DFT results

At the r2SCAN+U level, CaMgP₂O₇ in P1̄ shows a net spin moment of 0.00 μB/atom.
According to r2SCAN, La36Mo5O66(SO6) in P-1 has a net spin moment of 0.00 μB/atom.